Computed values

## cyclopentadienyl (Cp) adlayer on N/Ti-terminated TiN(100), slab cell with a surface area of 1.34 nm²
rev-vdW-DF2 results
remark: not checked against measurements
mean energy of formation per adsorbate from CH4(g) and H2(g) at 0.7 per nm²: 4.78 eV
mean energy of formation per adsorbate from CH4(g) and H2(g) at 1.5 per nm²: 4.76 eV
mean energy of formation per adsorbate from CH4(g) and H2(g) at 2.2 per nm²: 4.74 eV
mean energy of formation per adsorbate from CH4(g) and H2(g) at 3.0 per nm²: 4.84 eV
mean energy of formation per adsorbate from CH4(g) and H2(g) at 3.7 per nm²: 5.30 eV
mean energy of formation per adsorbate from CH4(g) and H2(g) at 4.5 per nm²: 5.70 eV

## atomic F overlayer on CsCl-type RuSi(110) terminated by both Ru and Si, slab cell with a surface area of 0.97 nm²
r2SCAN+rVV10//rev-vdW-DF2 results
remark: not checked against measurements; the surface itself rearranges; at best metastable in rev-vdW-DF2; may be too high, as it was run without spin
average formation energy per adsorbate at a coverage of 10.3 nm⁻², relative to gas-phase F2: -3.53 eV